Simulation summary

Compound	Space group	Case	Theory	Result
FeIrO4	I41md	(110) surface	r2SCAN meta-GGA	surface formation energy 1.6 J/m²
orthorhombic rubidium aluminum fluoride (Rb2AlF5)	Pnma	-	r2SCAN meta-GGA	volume per atom 15 Å³/atom
HfTiN	P3m1	-	r2SCAN meta-GGA	elastic shear modulus 79 GPa; E 206 GPa
monoclinic lanthanum gallium selenide (LaGaSe2)	P21/m	-	HSE06 hybrid DFT	computed direct band gap 1.28 eV; computed fundamental gap including spin–orbit effects 0.42 eV
SrScPt	P4/nmm	(001) surface	r2SCAN meta-GGA	surface formation energy 0.3 J/m²
triclinic potassium lead oxide (K2PbO2)	P-1	-	HSE06 hybrid DFT	computed direct band gap 2.73 eV; computed fundamental gap including spin–orbit effects 2.72 eV
tetragonal Sr4AuZn3 intermetallic	P4/mmm	-	r2SCAN meta-GGA	density 5.36 g cm⁻³; signed distance to the hull of all other phases (positive above) 55 meV atom⁻¹; atomization energy per atom 2.19 eV per atom; density of states at the Fermi level 0.68 per eV per atom
triclinic Mg7CdAl8O8N8	P1	-	HSE06 hybrid DFT	computed bandgap energy 3.9 eV